compound	space group	theory	remark	ΔH_mix relative to In2BAs3 (Imm2) and In2BP3 (Imm2) [meV per atom]
In4B2As5P	P1	DFT-r2SCAN	doubtful: it includes the strain energy of another functional's geometry	-5.761